Relaxed structures from a DFT study of an adatom of N on free-standing monolayer 1T-ZrSe2

They can include metastable forms and reference structures, such as a clean host or a free molecule. Learned potentials proposed many of the starting structures, and made any amorphous part.

A slab (NSe72Zr36, charge +2, net moment 1 μB), relaxed in r2SCAN+rVV10:
109
Lattice="22.7573 0 0 -11.3786 19.7084 0 0 0 19" pbc="T T F"
Se 20.863 1.066 7.122
Se 2.006 1.155 7.092
Se 16.962 1.155 7.091
Se 0.026 4.389 7.144
Se 18.942 4.389 7.144
Se 9.484 14.107 7.091
Se 5.693 14.204 7.144
Se 13.275 14.205 7.144
Se -7.562 17.531 7.144
Se 3.772 17.531 7.144
Se 7.611 17.53 7.121
Se 11.357 17.53 7.122
Se 5.719 1.112 7.192
Se 9.484 1.11 7.207
Se 13.249 1.112 7.192
Se 3.825 4.391 7.192
Se 7.599 4.383 7.226
Se 11.37 4.383 7.226
Se 15.143 4.392 7.192
Se 9.484 7.649 7.226
Se -1.895 7.667 7.155
Se 1.915 7.662 7.179
Se 5.706 7.653 7.206
Se 13.262 7.653 7.207
Se 17.053 7.662 7.179
Se -3.793 10.946 7.167
Se 0.004 10.946 7.167
Se 3.803 10.932 7.178
Se 7.591 10.913 7.191
Se 11.378 10.913 7.192
Se 15.165 10.932 7.179
Se -5.683 14.229 7.155
Se -1.895 14.234 7.167
Se 1.893 14.229 7.155
Se -3.783 17.531 7.179
Se -0.007 17.531 7.179
Zr 0.167 0.093 8.54
Zr 18.801 0.093 8.539
Zr 9.484 16.23 8.539
Zr -1.895 3.292 8.664
Zr 1.927 3.34 8.748
Zr 17.041 3.34 8.748
Zr -3.784 6.579 8.718
Zr -0.005 6.58 8.718
Zr -5.681 9.855 8.738
Zr -1.895 9.857 8.733
Zr 1.892 9.855 8.738
Zr -7.57 13.136 8.718
Zr -3.786 13.134 8.733
Zr -0.003 13.134 8.733
Zr 3.78 13.136 8.717
Zr 7.552 13.083 8.748
Zr 11.416 13.083 8.748
Zr -9.471 16.416 8.664
Zr -5.68 16.409 8.718
Zr -1.894 16.414 8.738
Zr 1.891 16.409 8.717
Zr 5.683 16.416 8.663
Zr -7.52 19.703 8.749
Zr 3.73 19.702 8.748
Zr 5.706 3.291 8.789
Zr 9.484 3.288 8.803
Zr 13.261 3.291 8.79
Zr 3.803 6.582 8.766
Zr 7.592 6.565 8.803
Zr 11.376 6.565 8.803
Zr 15.165 6.583 8.767
Zr 5.682 9.837 8.766
Zr 9.484 9.834 8.789
Zr 13.286 9.837 8.766
Zr -3.774 19.706 8.766
Zr -0.016 19.706 8.766
Se 9.484 18.611 10.14
Se 18.971 2.149 10.225
Se -0.003 2.15 10.225
Se 7.618 15.349 10.224
Se 11.35 15.349 10.224
Se -9.515 18.626 10.225
Se 5.726 18.626 10.224
Se 3.785 2.182 10.313
Se 15.183 2.181 10.313
Se -1.895 5.445 10.27
Se 1.881 5.476 10.316
Se 17.087 5.476 10.316
Se -3.785 8.751 10.299
Se -0.004 8.751 10.299
Se 3.783 8.764 10.329
Se 15.186 8.764 10.33
Se -5.69 12.05 10.299
Se -1.894 12.042 10.302
Se 1.901 12.049 10.298
Se 5.679 12.055 10.315
Se 9.484 12.053 10.313
Se 13.289 12.055 10.316
Se -7.607 15.34 10.27
Se -3.799 15.324 10.299
Se 0.01 15.324 10.298
Se 3.818 15.34 10.269
Se -5.693 18.594 10.316
Se -1.894 18.597 10.329
Se 1.904 18.594 10.316
Se 7.585 2.175 10.352
Se 11.383 2.175 10.352
Se 5.68 5.476 10.352
Se 9.484 5.472 10.371
Se 13.289 5.476 10.352
Se 7.578 8.765 10.351
Se 11.39 8.765 10.352
N 9.487 18.607 11.909

A slab (NSe72Zr36, charge +1), relaxed in r2SCAN+rVV10:
109
Lattice="22.7573 0 0 -11.3786 19.7084 0 0 0 19" pbc="T T F"
Se 9.472 14.132 7.69
Se 13.29 14.129 7.688
Se 1.923 1.108 7.825
Se 20.836 1.109 7.823
Se 0 4.424 7.752
Se 3.854 4.392 7.835
Se 18.904 4.395 7.836
Se -1.914 7.696 7.79
Se 1.914 7.695 7.787
Se 5.722 7.654 7.831
Se 17.037 7.655 7.836
Se 11.381 10.849 7.763
Se 7.586 10.917 7.793
Se 15.176 10.915 7.796
Se -3.8 10.971 7.816
Se 0 10.994 7.816
Se 3.803 10.972 7.81
Se -5.68 14.252 7.813
Se 5.685 14.255 7.81
Se -7.586 17.567 7.826
Se 7.592 17.568 7.827
Se 11.38 17.593 7.765
Se 5.709 1.107 7.921
Se 17.045 1.11 7.917
Se 7.603 4.335 7.935
Se 15.155 4.337 7.936
Se 9.492 7.597 7.859
Se 13.269 7.596 7.861
Se -1.894 14.28 7.862
Se 1.896 14.28 7.859
Se -3.787 17.57 7.925
Se 0.001 17.558 7.947
Se 3.79 17.572 7.924
Se 9.47 1.082 7.996
Se 13.289 1.083 7.996
Se 11.38 4.326 7.963
Zr 9.517 16.301 9.16
Zr 13.245 16.296 9.156
Zr -1.891 3.349 9.329
Zr 1.889 3.35 9.33
Zr 0.001 6.62 9.334
Zr 7.571 13.097 9.346
Zr 11.379 13.056 9.279
Zr 15.19 13.095 9.347
Zr 0.001 0.108 9.39
Zr 3.827 0.078 9.377
Zr 18.924 0.085 9.368
Zr -3.783 6.593 9.374
Zr 3.785 6.593 9.37
Zr 7.589 6.57 9.444
Zr 15.168 6.573 9.448
Zr -5.681 9.844 9.379
Zr 5.684 9.845 9.372
Zr 9.479 9.819 9.369
Zr 13.279 9.821 9.372
Zr -1.897 9.881 9.366
Zr 1.9 9.881 9.362
Zr -3.793 13.151 9.393
Zr 0.002 13.152 9.416
Zr 3.797 13.152 9.387
Zr -5.72 16.416 9.398
Zr 5.723 16.419 9.398
Zr 5.689 3.325 9.511
Zr 17.067 3.33 9.512
Zr 11.379 6.548 9.474
Zr -1.905 16.42 9.473
Zr 1.908 16.42 9.471
Zr 11.378 0 9.555
Zr 9.48 3.282 9.555
Zr 13.278 3.282 9.557
Zr -3.787 19.697 9.572
Zr 3.785 19.697 9.573
Se 11.382 15.253 10.794
Se -0.002 2.362 10.908
Se -1.881 5.517 10.918
Se 1.884 5.517 10.917
Se -3.784 8.783 10.943
Se 0.003 8.778 10.921
Se 3.788 8.783 10.938
Se 9.499 12.035 10.892
Se 13.261 12.035 10.893
Se -5.709 12.053 10.942
Se 5.712 12.053 10.937
Se -7.672 15.323 10.878
Se 7.675 15.325 10.878
Se 3.727 2.193 10.98
Se 19.031 2.191 10.978
Se 5.653 5.516 11.009
Se 17.107 5.515 11.012
Se 7.582 8.778 10.964
Se 11.379 8.78 10.969
Se 15.177 8.778 10.969
Se -1.904 12.049 10.958
Se 1.91 12.049 10.954
Se -3.84 15.319 10.986
Se 0.002 15.317 11.018
Se 3.844 15.319 10.983
Se -5.811 18.596 11.017
Se 5.814 18.598 11.015
Se 7.549 2.199 11.096
Se 11.379 2.187 11.12
Se 15.209 2.2 11.097
Se 9.469 5.505 11.056
Se 13.289 5.505 11.058
Se -9.625 18.323 11.099
Se 9.638 18.325 11.105
Se -1.915 18.586 11.101
Se 1.918 18.585 11.101
N 11.385 19.106 11.312

A slab (NSe72Zr36, net moment 1 μB), relaxed in r2SCAN+rVV10:
109
Lattice="22.7573 0 0 -11.3786 19.7084 0 0 0 19" pbc="T T F"
Se 17.041 1.133 7.54
Se 17.067 7.661 7.55
Se 0.005 10.948 7.538
Se 3.796 10.94 7.54
Se 15.168 10.95 7.549
Se -3.788 10.953 7.537
Se -1.896 14.24 7.538
Se 1.899 14.236 7.525
Se 5.701 14.224 7.535
Se 9.5 14.192 7.539
Se -0.006 17.526 7.542
Se 3.791 17.533 7.536
Se 5.679 1.09 7.604
Se 9.479 1.098 7.564
Se 13.276 1.104 7.557
Se 0 4.366 7.606
Se 3.784 4.373 7.603
Se 7.575 4.373 7.575
Se 11.377 4.381 7.565
Se 15.177 4.376 7.57
Se 18.975 4.37 7.593
Se -1.882 7.659 7.555
Se 1.897 7.652 7.566
Se 5.69 7.659 7.562
Se 9.483 7.661 7.564
Se 13.271 7.661 7.555
Se 7.594 10.944 7.554
Se 11.379 10.954 7.567
Se -5.687 14.25 7.555
Se 13.271 14.251 7.595
Se -7.601 17.526 7.609
Se -3.804 17.526 7.567
Se 7.608 17.53 7.562
Se 20.941 1.053 7.727
Se 11.381 17.611 7.733
Se 1.837 1.061 7.751
Zr 18.876 0.074 9.036
Zr 9.503 16.308 9.04
Zr 7.563 -0.001 9.146
Zr 11.354 0.002 9.115
Zr 9.478 3.282 9.13
Zr 13.269 3.289 9.134
Zr -3.778 6.577 9.109
Zr 0.011 6.571 9.15
Zr 3.781 6.552 9.145
Zr 7.581 6.566 9.13
Zr 11.371 6.565 9.134
Zr 15.169 6.581 9.117
Zr 5.679 9.832 9.113
Zr 9.482 9.845 9.132
Zr 13.285 9.845 9.116
Zr -5.68 9.86 9.099
Zr -1.893 9.855 9.105
Zr 1.899 9.856 9.111
Zr -7.572 13.149 9.108
Zr -3.791 13.142 9.106
Zr -0.004 13.137 9.097
Zr 3.787 13.142 9.09
Zr 7.558 13.101 9.128
Zr -1.894 16.426 9.112
Zr 1.897 16.417 9.091
Zr 5.696 16.426 9.088
Zr 3.747 19.702 9.13
Zr 3.765 0.007 9.195
Zr -1.881 3.297 9.197
Zr 1.892 3.26 9.194
Zr 5.688 3.283 9.164
Zr 17.06 3.327 9.17
Zr 11.412 13.108 9.167
Zr -9.466 16.433 9.205
Zr -5.683 16.433 9.151
Zr 11.301 19.668 9.548
Se 7.6 2.191 10.711
Se 11.377 2.185 10.692
Se 15.158 2.186 10.695
Se 18.934 2.163 10.713
Se -1.913 5.523 10.72
Se 1.905 5.523 10.731
Se 5.697 5.487 10.71
Se 9.484 5.476 10.696
Se 13.28 5.481 10.691
Se 17.07 5.498 10.701
Se -3.79 8.775 10.672
Se 0 8.783 10.685
Se 3.795 8.782 10.688
Se 7.581 8.761 10.69
Se 11.386 8.76 10.69
Se 15.181 8.765 10.68
Se -5.676 12.039 10.672
Se -1.888 12.049 10.668
Se 9.472 12.033 10.693
Se 13.295 12.033 10.7
Se 1.9 12.054 10.664
Se 5.678 12.051 10.678
Se -7.552 15.289 10.722
Se -3.773 15.317 10.686
Se 0.01 15.326 10.664
Se 3.794 15.329 10.654
Se 7.579 15.325 10.664
Se 11.337 15.312 10.715
Se -5.643 18.598 10.732
Se -1.876 18.604 10.69
Se 1.898 18.6 10.68
Se 5.688 18.609 10.663
Se 3.817 2.205 10.757
Se -0.006 2.38 10.84
Se -9.319 18.515 10.843
Se 9.177 18.437 10.98
N 10.695 19.297 11.475

A slab (NSe72Zr36, net moment 3 μB), relaxed in r2SCAN+rVV10:
109
Lattice="22.7573 0 0 -11.3786 19.7084 0 0 0 19" pbc="T T F"
Se 1.994 1.15 7.087
Se 20.863 1.07 7.146
Se 16.976 1.151 7.087
Se 0.021 4.39 7.147
Se 18.947 4.391 7.149
Se 9.486 14.126 7.083
Se 5.693 14.214 7.142
Se 13.278 14.213 7.146
Se -7.565 17.531 7.148
Se 3.776 17.532 7.144
Se 7.611 17.534 7.143
Se 11.362 17.531 7.143
Se 5.714 1.11 7.179
Se 9.484 1.107 7.181
Se 13.254 1.112 7.179
Se 3.82 4.391 7.177
Se 7.595 4.383 7.198
Se 11.373 4.384 7.199
Se 15.149 4.393 7.18
Se -1.895 7.671 7.155
Se 1.908 7.666 7.171
Se 5.701 7.658 7.175
Se 9.485 7.655 7.196
Se 13.268 7.659 7.181
Se 17.059 7.667 7.176
Se 0 10.95 7.169
Se 3.798 10.939 7.168
Se 7.591 10.922 7.172
Se 11.38 10.922 7.176
Se 15.171 10.94 7.174
Se -3.791 10.95 7.172
Se -5.682 14.232 7.156
Se -1.896 14.235 7.171
Se 1.892 14.232 7.15
Se -3.785 17.528 7.175
Se -0.006 17.528 7.173
Zr 0.171 0.098 8.57
Zr 18.796 0.1 8.573
Zr 9.485 16.23 8.569
Zr 3.857 -0.002 8.745
Zr 7.604 0.001 8.75
Zr 11.363 0.001 8.749
Zr 15.11 -0.002 8.743
Zr -1.895 3.289 8.676
Zr 1.928 3.341 8.743
Zr 17.04 3.342 8.745
Zr -3.785 6.578 8.721
Zr -0.005 6.578 8.719
Zr 3.804 6.584 8.745
Zr 5.684 9.84 8.742
Zr 13.285 9.84 8.748
Zr -5.682 9.858 8.737
Zr -1.895 9.858 8.738
Zr 1.894 9.858 8.731
Zr -7.573 13.141 8.72
Zr -3.788 13.138 8.74
Zr -0.001 13.138 8.736
Zr 3.784 13.141 8.713
Zr 7.554 13.086 8.737
Zr 11.414 13.086 8.741
Zr -9.476 16.422 8.675
Zr -5.683 16.415 8.721
Zr -1.894 16.419 8.736
Zr 1.894 16.415 8.716
Zr 5.688 16.423 8.671
Zr 5.706 3.294 8.765
Zr 9.484 3.291 8.772
Zr 13.262 3.294 8.767
Zr 7.592 6.567 8.768
Zr 11.376 6.568 8.772
Zr 15.165 6.585 8.75
Zr 9.484 9.838 8.761
Se 9.484 18.613 10.147
Se 0.003 2.165 10.238
Se 18.964 2.165 10.24
Se 7.609 15.34 10.233
Se 11.357 15.341 10.237
Se -9.503 18.628 10.238
Se 5.711 18.627 10.238
Se 3.794 2.191 10.303
Se 7.588 2.183 10.328
Se 11.38 2.182 10.328
Se 15.174 2.19 10.304
Se -1.894 5.453 10.274
Se 1.889 5.481 10.314
Se 5.684 5.481 10.325
Se 9.483 5.476 10.344
Se 13.284 5.48 10.329
Se 17.081 5.48 10.317
Se -3.788 8.754 10.3
Se 0.001 8.755 10.296
Se 3.786 8.767 10.31
Se 7.58 8.765 10.322
Se 11.387 8.765 10.326
Se 15.182 8.765 10.317
Se -5.691 12.049 10.3
Se -1.893 12.045 10.309
Se 1.904 12.05 10.294
Se 9.483 12.045 10.298
Se 5.682 12.052 10.309
Se 13.285 12.051 10.314
Se -7.604 15.341 10.275
Se -3.796 15.33 10.299
Se 0.01 15.33 10.296
Se 3.815 15.34 10.269
Se -5.688 18.603 10.317
Se -1.893 18.603 10.316
Se 1.9 18.602 10.314
N 9.507 18.606 11.917

A slab (NSe72Zr36, net moment 1 μB), relaxed in r2SCAN+rVV10:
109
Lattice="22.7573 0 0 -11.3786 19.7084 0 0 0 19" pbc="T T F"
Se 17.05 1.131 7.535
Se -1.873 7.658 7.547
Se 13.281 7.66 7.549
Se 17.077 7.66 7.544
Se 0.016 10.947 7.531
Se 3.808 10.94 7.537
Se 15.179 10.949 7.545
Se -3.778 10.952 7.531
Se -1.885 14.239 7.534
Se 1.911 14.235 7.523
Se 5.712 14.223 7.535
Se 9.51 14.192 7.54
Se 0.003 17.524 7.54
Se 3.801 17.53 7.535
Se 5.687 1.086 7.604
Se 9.488 1.095 7.561
Se 13.285 1.101 7.552
Se 0.01 4.362 7.6
Se 3.794 4.37 7.597
Se 7.584 4.371 7.571
Se 11.385 4.379 7.56
Se 15.186 4.375 7.564
Se 18.985 4.367 7.587
Se 1.908 7.651 7.558
Se 5.701 7.659 7.557
Se 9.492 7.66 7.559
Se 7.603 10.945 7.552
Se 11.388 10.954 7.563
Se -5.678 14.25 7.553
Se 13.282 14.248 7.591
Se -7.591 17.525 7.609
Se -3.795 17.524 7.566
Se 7.618 17.527 7.564
Se 20.952 1.049 7.727
Se 11.391 17.608 7.733
Se 1.847 1.055 7.752
Zr 18.882 0.073 9.033
Zr 9.512 16.305 9.042
Zr 11.36 0 9.113
Zr 9.487 3.28 9.127
Zr 13.278 3.287 9.128
Zr 3.789 6.55 9.138
Zr -3.769 6.575 9.103
Zr 0.02 6.569 9.14
Zr 7.59 6.564 9.124
Zr 11.38 6.563 9.127
Zr 15.179 6.579 9.111
Zr 5.688 9.83 9.11
Zr 9.492 9.844 9.127
Zr 13.295 9.842 9.111
Zr -5.67 9.859 9.093
Zr -1.883 9.853 9.099
Zr 1.909 9.855 9.104
Zr -7.563 13.148 9.106
Zr -3.781 13.141 9.103
Zr 0.004 13.135 9.092
Zr 3.796 13.141 9.089
Zr 7.566 13.1 9.128
Zr -1.884 16.424 9.11
Zr 1.906 16.415 9.09
Zr 5.706 16.427 9.091
Zr -3.808 19.705 9.145
Zr 3.753 19.701 9.126
Zr 3.773 0.006 9.201
Zr -1.872 3.294 9.193
Zr 1.9 3.257 9.188
Zr 5.697 3.282 9.161
Zr 17.069 3.325 9.164
Zr 11.421 13.105 9.165
Zr -9.456 16.43 9.2
Zr -5.673 16.432 9.15
Zr 11.31 19.666 9.55
Se 7.61 2.19 10.708
Se 11.387 2.184 10.687
Se 15.167 2.186 10.69
Se 18.942 2.163 10.709
Se -1.902 5.523 10.712
Se 1.915 5.523 10.723
Se 5.706 5.487 10.705
Se 9.495 5.476 10.691
Se 13.289 5.48 10.684
Se 17.08 5.498 10.695
Se -3.78 8.773 10.666
Se 0.01 8.781 10.677
Se 3.804 8.78 10.683
Se 7.591 8.759 10.686
Se 11.396 8.758 10.684
Se 15.191 8.763 10.675
Se -5.665 12.036 10.669
Se -1.878 12.046 10.663
Se 5.688 12.048 10.678
Se 9.483 12.03 10.691
Se 13.306 12.03 10.697
Se 1.909 12.05 10.66
Se -7.543 15.287 10.72
Se -3.763 15.314 10.683
Se 0.019 15.323 10.662
Se 3.802 15.326 10.655
Se 7.59 15.324 10.665
Se 11.35 15.308 10.714
Se -5.631 18.594 10.734
Se -1.866 18.601 10.688
Se 1.907 18.599 10.678
Se 5.695 18.609 10.662
Se 3.826 2.206 10.756
Se 0.005 2.383 10.836
Se -9.313 18.511 10.845
Se 9.184 18.439 10.981
N 10.694 19.313 11.477

A slab (NSe72Zr36, charge +1), relaxed in HSE06:
109
Lattice="22.7534 0 0 -11.3767 19.705 0 0 0 19" pbc="T T F"
Se 9.467 14.124 7.707
Se 13.286 14.123 7.707
Se 20.83 1.106 7.849
Se 0 4.425 7.768
Se -1.913 7.697 7.804
Se 1.913 7.697 7.805
Se 5.72 7.656 7.85
Se 17.032 7.657 7.85
Se 11.376 10.839 7.779
Se 7.582 10.915 7.814
Se 15.171 10.915 7.814
Se -3.801 10.971 7.832
Se 0 10.994 7.833
Se 3.801 10.971 7.832
Se -5.683 14.251 7.832
Se 5.682 14.251 7.832
Se 11.376 17.593 7.8
Se 1.924 1.106 7.852
Se 5.709 1.111 7.931
Se 17.041 1.112 7.929
Se 7.598 4.337 7.947
Se 15.154 4.337 7.946
Se 3.852 4.396 7.852
Se 18.9 4.397 7.85
Se 9.486 7.595 7.875
Se 13.266 7.595 7.876
Se -1.896 14.276 7.877
Se 1.896 14.276 7.877
Se -7.594 17.566 7.853
Se -3.79 17.566 7.938
Se 3.789 17.566 7.939
Se 7.594 17.565 7.852
Se 9.466 1.083 8.001
Se 13.287 1.083 8.001
Se 11.376 4.328 7.971
Se 0 17.55 7.958
Zr 9.515 16.287 9.183
Zr 13.238 16.286 9.181
Zr -1.889 3.352 9.343
Zr 1.887 3.352 9.345
Zr -0.001 6.623 9.347
Zr 11.376 13.049 9.287
Zr 0 0.114 9.425
Zr 3.842 0.092 9.386
Zr 18.909 0.094 9.381
Zr -3.782 6.592 9.384
Zr 3.781 6.592 9.384
Zr -5.679 9.841 9.391
Zr 5.679 9.841 9.391
Zr 9.477 9.817 9.387
Zr 13.275 9.817 9.388
Zr -1.899 9.882 9.379
Zr 1.898 9.882 9.379
Zr 7.567 13.088 9.364
Zr 15.186 13.087 9.364
Zr -3.796 13.151 9.407
Zr 0 13.151 9.431
Zr 3.795 13.151 9.407
Zr -5.725 16.415 9.412
Zr 5.724 16.416 9.412
Zr 5.691 3.334 9.523
Zr 17.061 3.335 9.522
Zr 11.376 6.544 9.484
Zr 7.588 6.573 9.458
Zr 15.163 6.574 9.458
Zr -1.907 16.417 9.482
Zr 1.907 16.417 9.483
Zr 11.376 0.001 9.554
Zr 9.477 3.281 9.559
Zr 13.275 3.281 9.56
Zr -3.782 19.692 9.578
Zr 3.78 19.692 9.579
Se 11.377 15.231 10.809
Se -0.002 2.375 10.925
Se -1.884 5.519 10.927
Se 1.882 5.52 10.928
Se -0.001 8.777 10.933
Se 9.495 12.029 10.905
Se 13.257 12.029 10.905
Se -7.671 15.321 10.893
Se 7.671 15.321 10.893
Se 3.728 2.195 10.99
Se 19.024 2.194 10.988
Se 5.65 5.515 11.021
Se 17.103 5.515 11.021
Se -3.785 8.782 10.952
Se 3.784 8.782 10.953
Se 7.578 8.773 10.979
Se 11.376 8.775 10.98
Se 15.175 8.773 10.979
Se -1.907 12.049 10.968
Se 1.906 12.049 10.969
Se -5.709 12.05 10.954
Se 5.709 12.05 10.954
Se -3.841 15.319 10.996
Se -0.001 15.317 11.027
Se 3.84 15.319 10.996
Se -5.806 18.598 11.026
Se 5.807 18.599 11.024
Se 7.551 2.2 11.1
Se 11.376 2.184 11.119
Se 15.202 2.2 11.1
Se 9.468 5.5 11.063
Se 13.284 5.501 11.063
Se -9.646 18.295 11.139
Se 9.647 18.296 11.14
Se -1.914 18.585 11.105
Se 1.913 18.585 11.105
N 11.378 19.056 11.293

A slab (NSe72Zr36, net moment 1 μB), relaxed in HSE06:
109
Lattice="22.7534 0 0 -11.3767 19.705 0 0 0 19" pbc="T T F"
Se 9.474 1.096 7.542
Se 13.275 1.102 7.534
Se 17.041 1.133 7.524
Se 11.372 4.379 7.541
Se 15.174 4.377 7.545
Se -1.879 7.656 7.539
Se 5.686 7.657 7.545
Se 9.478 7.66 7.543
Se 13.269 7.662 7.532
Se 17.066 7.662 7.531
Se 0.005 10.945 7.518
Se 3.795 10.939 7.523
Se 7.592 10.945 7.537
Se -3.787 10.951 7.518
Se 11.377 10.953 7.55
Se 15.167 10.95 7.534
Se -5.688 14.248 7.541
Se -1.896 14.236 7.517
Se 1.901 14.234 7.506
Se 5.702 14.225 7.523
Se 9.503 14.191 7.529
Se -3.808 17.521 7.549
Se -0.005 17.522 7.52
Se 3.795 17.53 7.521
Se 5.67 1.087 7.593
Se -0.001 4.36 7.602
Se 3.776 4.368 7.595
Se 7.568 4.37 7.557
Se 18.977 4.369 7.579
Se 1.895 7.648 7.552
Se 13.271 14.252 7.587
Se -7.605 17.523 7.604
Se 7.616 17.532 7.565
Se 20.944 1.046 7.739
Se 11.378 17.614 7.744
Se 1.827 1.056 7.76
Zr 18.864 0.084 9.031
Zr 9.506 16.293 9.036
Zr 11.347 0.002 9.089
Zr 5.684 3.281 9.147
Zr 9.474 3.281 9.105
Zr 13.265 3.289 9.107
Zr 17.053 3.333 9.143
Zr 3.777 6.547 9.128
Zr -3.776 6.577 9.09
Zr 0.011 6.57 9.135
Zr 7.578 6.564 9.107
Zr 11.367 6.563 9.105
Zr 15.165 6.582 9.092
Zr 5.675 9.827 9.092
Zr 9.481 9.843 9.111
Zr 13.283 9.842 9.094
Zr -5.678 9.859 9.078
Zr -1.892 9.853 9.085
Zr 1.898 9.855 9.09
Zr -7.57 13.147 9.095
Zr -3.79 13.14 9.085
Zr -0.005 13.134 9.073
Zr 3.786 13.141 9.07
Zr 7.555 13.094 9.112
Zr -5.682 16.43 9.135
Zr -1.894 16.422 9.087
Zr 1.897 16.414 9.069
Zr 5.698 16.426 9.076
Zr -3.819 19.702 9.125
Zr 3.741 19.7 9.11
Zr 3.759 0.006 9.192
Zr -1.88 3.296 9.192
Zr 1.887 3.254 9.193
Zr 11.413 13.1 9.15
Zr -9.464 16.43 9.202
Zr 11.291 19.657 9.579
Se -3.79 8.774 10.649
Se -1.886 12.048 10.643
Se 1.899 12.052 10.639
Se 0.009 15.324 10.637
Se 3.791 15.326 10.633
Se 7.578 15.32 10.648
Se 5.682 18.61 10.646
Se 3.819 2.205 10.747
Se 7.6 2.189 10.686
Se 11.375 2.185 10.662
Se 15.152 2.189 10.667
Se 18.918 2.171 10.698
Se -1.916 5.527 10.703
Se 1.905 5.528 10.717
Se 5.697 5.486 10.688
Se 9.484 5.474 10.667
Se 13.276 5.48 10.66
Se 17.063 5.499 10.675
Se -0.001 8.784 10.663
Se 3.794 8.782 10.666
Se 7.579 8.758 10.665
Se 11.384 8.755 10.663
Se 15.178 8.762 10.655
Se -5.672 12.035 10.651
Se 5.676 12.047 10.657
Se 9.47 12.026 10.672
Se 13.295 12.026 10.68
Se -7.546 15.283 10.708
Se -3.769 15.314 10.661
Se 11.338 15.298 10.706
Se -5.636 18.592 10.715
Se -1.874 18.6 10.662
Se 1.895 18.598 10.654
Se -0.01 2.389 10.84
Se -9.313 18.507 10.842
Se 9.172 18.432 10.986
N 10.675 19.296 11.494

A slab (NSe72Zr36, charge -1, net moment 2 μB), relaxed in r2SCAN+rVV10:
109
Lattice="22.7573 0 0 -11.3786 19.7084 0 0 0 19" pbc="T T F"
Se 1.99 1.147 7.082
Se 16.983 1.146 7.076
Se 0.022 4.39 7.145
Se 18.95 4.39 7.141
Se -1.893 7.67 7.145
Se 9.485 14.13 7.086
Se 1.896 14.231 7.147
Se 5.693 14.212 7.149
Se 3.779 17.528 7.144
Se 5.713 1.113 7.179
Se 9.483 1.108 7.173
Se 13.255 1.112 7.173
Se 20.865 1.072 7.15
Se 3.822 4.392 7.178
Se 7.595 4.386 7.202
Se 11.372 4.386 7.198
Se 15.148 4.392 7.174
Se 1.911 7.667 7.172
Se 5.703 7.66 7.178
Se 9.483 7.658 7.204
Se 13.266 7.661 7.175
Se 17.059 7.668 7.169
Se 0.004 10.949 7.165
Se 3.801 10.939 7.174
Se 7.592 10.922 7.182
Se 11.376 10.923 7.184
Se 15.168 10.941 7.174
Se -3.792 10.95 7.167
Se -5.685 14.232 7.152
Se -1.895 14.235 7.167
Se 13.276 14.215 7.154
Se -7.568 17.529 7.152
Se -3.786 17.527 7.172
Se -0.005 17.526 7.17
Se 7.609 17.528 7.153
Se 11.361 17.53 7.157
Zr 0.174 0.101 8.585
Zr 18.797 0.099 8.582
Zr 9.484 16.225 8.589
Zr 3.856 0 8.745
Zr 7.604 0.001 8.748
Zr 11.364 0.002 8.744
Zr 15.113 -0.002 8.738
Zr -1.893 3.288 8.674
Zr 1.928 3.34 8.744
Zr 17.042 3.339 8.737
Zr -3.785 6.576 8.716
Zr -0.004 6.577 8.718
Zr 3.804 6.584 8.75
Zr 15.165 6.584 8.745
Zr -5.683 9.857 8.733
Zr -1.894 9.857 8.732
Zr 1.895 9.857 8.733
Zr -7.576 13.141 8.725
Zr -3.789 13.138 8.736
Zr 0 13.138 8.733
Zr 3.786 13.141 8.722
Zr 7.555 13.086 8.749
Zr 11.413 13.087 8.749
Zr -9.479 16.424 8.686
Zr -5.684 16.416 8.724
Zr -1.894 16.42 8.732
Zr 1.896 16.416 8.718
Zr 5.69 16.423 8.679
Zr 5.706 3.293 8.768
Zr 9.485 3.291 8.773
Zr 13.264 3.293 8.761
Zr 7.593 6.567 8.777
Zr 11.376 6.567 8.775
Zr 5.684 9.84 8.753
Zr 9.485 9.839 8.772
Zr 13.285 9.841 8.752
Se 0.003 2.171 10.246
Se 18.963 2.17 10.241
Se 7.605 15.338 10.249
Se -9.497 18.629 10.248
Se 5.707 18.629 10.242
Se 9.484 18.613 10.157
Se 3.796 2.192 10.307
Se 7.589 2.181 10.331
Se 11.384 2.18 10.326
Se 15.173 2.191 10.3
Se -1.895 5.454 10.273
Se 1.887 5.48 10.322
Se 5.683 5.479 10.332
Se 13.287 5.477 10.327
Se 17.081 5.478 10.317
Se -3.788 8.754 10.295
Se -0.001 8.755 10.295
Se 3.782 8.766 10.318
Se 7.58 8.764 10.334
Se 11.389 8.763 10.334
Se 15.186 8.763 10.315
Se -5.688 12.047 10.299
Se -1.893 12.043 10.309
Se 1.9 12.048 10.297
Se 9.484 12.042 10.311
Se 13.287 12.05 10.327
Se 5.681 12.051 10.326
Se -7.601 15.34 10.282
Se -3.793 15.329 10.298
Se 0.007 15.33 10.296
Se 3.812 15.341 10.276
Se 11.361 15.337 10.251
Se -5.687 18.604 10.324
Se -1.892 18.602 10.313
Se 1.901 18.604 10.317
Se 9.486 5.474 10.354
N 9.471 18.633 11.924
